Calculations on a ScNiSb(110) (F-43m)/Li2Se(110) (Fm-3m) junction with r2SCAN+rVV10 with HSE06 band edges yield a valence offset (film less substrate) of 3.23 eV and a conduction offset (film less substrate) of -0.0825 eV.
Calculations on a film of Zn(0001) on Sr-terminated SrZrO3(101) with r2SCAN+rVV10 yield a spacing of 2.65 Å.
Calculations on LaOBr/ZrS3 bilayer with r2SCAN+rVV10 yield a binding energy of 12.4 meV/Å², a spacing of 3.44 Å and an interface dipole of -0.0262 eV.
With r2SCAN+rVV10, we obtain for the Ir2P(100) (Fm-3m)/TiC(100) (Fm-3m) interface a work of separation of 4.04 J/m², a shortest distance across of 2.10 Å and a contact potential of 0.509 eV.
Calculations on the BaZnO2(10-10) (P3121)/CuInSe2(101) (I-42d) interface with r2SCAN+rVV10 yield a work of separation of 1.28 J/m², a shortest distance across of 2.04 Å and an interface dipole of -1.99 eV.
With r2SCAN+rVV10, we obtain for the Zr5Al3C(10-10) (P63/mcm)/YB2(10-11) (P6/mmm) interface a work of separation of 2.87 J/m², a shortest distance across of 2.09 Å and a contact potential of 1.38 eV.
Calculations on Ni(001) on Zr-ended CaZrO3(010) (orthorhombic perovskite structure) with r2SCAN+rVV10 (remark: this method failed a lab check: a work of adhesion's change between two substrates) yield a work of separation of 1.87 J/m², a work of adhesion (at most twice the metal's surface energy) of 1.87 J/m² and a contact angle of 111 degrees.
Calculations on the ordered Hf0.75Zr0.25O2 (110) surface (P2) with DFT-r2SCAN yield a surface energy of 1.62 J/m2.
With r2SCAN+rVV10, we obtain for I41/amd HfSiO4(100) on C2/m Gd3BiO3(001) a work of separation of 0.745 J/m², a shortest distance across of 2.36 Å and an interface dipole of 0.983 eV.
Calculations on the 4H-SiC/a-Ta0.8Al0.2O2.3 interface with r2SCAN with hybrid band edges (remark: a learned potential made the glass; this method failed a lab check: barrier for electrons) yield an electron barrier of 0.256 eV.
With r2SCAN+rVV10, we obtain for the Sc2Se3(001) (Fddd)/CdF2(110) (Fm-3m) interface a work of separation of 1.22 J/m², a shortest distance across of 2.03 Å and an interface dipole of 1.44 eV.
Calculations on the NdHg(100) (Pm-3m)/ThOTe(001) (P4/nmm) interface with r2SCAN+rVV10 (remark: this method failed a lab check: work of separation) yield a work of separation of 1.51 J/m².
With r2SCAN+rVV10, we obtain for the ZrO2(100) (P42/nmc)/GeS(001) (Pnma) interface a work of separation of 1.04 J/m², a shortest distance across of 1.87 Å and an interface dipole of -0.597 eV.
Calculations on an IrAs3(100) (Im-3)/Cu2CdGeTe4(001) (I-42m) junction with r2SCAN+rVV10 with HSE06 band edges yield a valence offset (film less substrate) of 0.518 eV and a conduction offset (film less substrate) of 0.722 eV.
With r2SCAN+rVV10, we obtain for Fdd2 Au2O3(010) on R-3m RbTmO2(10-14) a work of separation of 1.41 J/m², a shortest distance across of 2.02 Å and an interface dipole of 2.53 eV.
With DFT-r2SCAN, we obtain for GaP(110) contacted by NiGa an interface energy of 1.10 J/m².
With r2SCAN with HSE06 band edges, we obtain for ZrSi2 on GaSb(110) (remark: this method failed a lab check: a barrier's change between two contacts on one III–V crystal; this method failed a lab check: a barrier's change between two nitrides or other such compounds on Si or Ge) an electron barrier of 0.340 eV and a hole barrier of 0.198 eV.
Calculations on a K2O(111) (Fm-3m)/Si(100) (Fd-3m) junction, lattice match 3 with r2SCAN+rVV10 with HSE06 band edges yield a valence offset (film less substrate) of -2.43 eV and a conduction offset (film less substrate) of -0.329 eV.
With r2SCAN+rVV10, we obtain for the W(110) (Im-3m)/SrBi2Ta2O9(100) (Cmc21) interface a shortest distance across of 2.00 Å and an interface dipole of -0.815 eV.
With r2SCAN+rVV10 with HSE06 band edges, we obtain for P42/mnm IrO2(101) on Cmcm BaPdS2(010) (remark: this method failed a lab check: a barrier's change between two metals on one substrate) an electron barrier of 0.318 eV and a hole barrier of 0.884 eV.
With r2SCAN+rVV10 with HSE06 band edges, we obtain for a Mg2GeO4(110) (Fd-3m)/Li3NbO4(110) (I-43m) junction a valence offset (film less substrate) of -1.15 eV and a conduction offset (film less substrate) of -1.39 eV.
Calculations on the BaMg2As2(0001) (P-3m1)/Te2O5(001) (P21) interface, lattice match 3 with r2SCAN+rVV10 yield a work of separation of 0.807 J/m², a shortest distance across of 1.94 Å and an interface dipole of -0.837 eV.
With r2SCAN+rVV10, we obtain for the Na(110) (Im-3m)/Mn3Ga(112) (I4/mmm) interface a work of separation of 1.19 J/m², a shortest distance across of 2.83 Å and a contact potential of -1.77 eV.
Calculations on a LuPO4(110) (I41/amd)/SrS(100) (Fm-3m) junction with r2SCAN+rVV10 with HSE06 band edges yield a valence offset (film less substrate) of -2.90 eV and a conduction offset (film less substrate) of 1.97 eV.